First-principles data

According to PBEsol, a lead-for-indium substitution (site 3 of 3) in hexagonal BiIn7 [P-6m2] (7.14% Pb doping) (remark: doubtful: differences from other cells or methods may come from unequal k-meshes, smearings or other settings) has a lattice constant a of 6.777 Å, a lattice constant c of 5.382 Å, a mean distance from the doped site to its 12 nearest neighbours of 3.364 Å and a change in volume per atom of 0.849 %.
According to PBEsol, orthorhombic ordered Ta1.5Nb1.5Sn [Pmm2] has a lattice constant a of 5.200 Å, a lattice constant b of 5.321 Å and a lattice constant c of 5.257 Å.